Computed values

DFT (PBEsol) predicts that Li$_{6}$Ce$_{2}$BiAs$_{3}$ (space group Cm) has an average distance from As to its 10 nearest neighbors of 2.870 Å and an average distance from Bi to its 10 nearest neighbors of 2.952 Å.